Computed values

formula  symmetry  theory  remark  result
pyrite-type RuS$_2$  -  r2SCAN meta-GGA  -  Pugh's ratio B/G 1.39; P-wave velocity V$_P$ 7.64 km/s; transverse sound velocity 4.64 km/s; mean acoustic wave velocity 5.12 km/s; characteristic Debye temperature Θ 620 K; minimum lattice contribution to the thermal conductivity 1.6 W/m-K
Ni$_2$CrMo  P4/mmm, tetragonal  r2SCAN meta-GGA  -  shortest Mo–Cr bond length 2.54 Å; minimum Ni–Ni interatomic distance 2.54 Å
NaLaOsO6  P312  r2SCAN meta-GGA  -  SOC-corrected cohesive energy 5.22 eV/atom
ordered Cs$_{0.5}$Li$_{0.5}$PmS$_2$  Cmcm, orthorhombic  r²SCAN+rVV10 shifted to the HSE06 gap  4f levels left out  computed onset–gap separation (E$_{onset}$ − E$_{gap}$) 0.44 eV; photon energy hν at the 10 per micron onset of direct absorption 3.55 eV; absorption coefficient at 589 nm from direct transitions 0.00 per μm; ideal solar cell efficiency η (thickness L = 0.5 μm, direct absorption) 3.3 %
Sr$_3$Ba$_{11}$  Immm, orthorhombic  r2SCAN meta-GGA  -  Drude plasma frequency 1.25 eV; Fermi-surface rms average of v$_F$ 2.21 ×10⁵ m/s; ρ·λ 75.8 ×10⁻¹⁶ Ω m²; minimum unscreened plasma frequency 0.94 eV; ω$_p$,max 1.51 eV; ρλ along the most favorable axis 51.8 ×10⁻¹⁶ Ω m²
IrRu$_5$Zr$_6$  Immm, orthorhombic  r2SCAN meta-GGA  -  shortest Zr–Ru bond length 2.82 Å; shortest Zr–Ir bond length 2.84 Å
NpMn2Ge2  I4/mmm  r2SCAN meta-GGA  -  imaginary part of the interband dielectric function at 0.5 eV 47; imaginary part of the interband dielectric function at 0.75 eV 29; imaginary part of the interband dielectric function at 1 eV 26; imaginary part of the interband dielectric function at 1.25 eV 26; imaginary part of the interband dielectric function at 1.5 eV 22; imaginary part of the interband dielectric function at 2 eV 18
K$_2$C$_2$O$_4$  Pbam, orthorhombic  r²SCAN shifted to the HSE06 gap  -  refractive index along the a axis at 589 nm 1.68; index of refraction along b at a wavelength of 589 nm 1.60; refractive index along the c axis at 589 nm 1.45
MnBiSe$_3$  P2$_1$/m, monoclinic  r²SCAN+rVV10  -  Fermi-level density of states g(E$_F$) in the presence of SOC 0.32 per eV per atom
C4H10Cl4HfSe2  P21  r²SCAN+rVV10  -  band center ε_3p − E$_{VBM}$ of occupied Cl states -2.09 eV
CsRb2SrCl5  Immm  HSE06 hybrid DFT  -  computed direct band gap 5.85 eV; computed band gap in the presence of spin-orbit coupling 5.85 eV
CdO  P6$_3$/mmc, hexagonal  r2SCAN meta-GGA  -  shortest Cd–O bond length 2.23 Å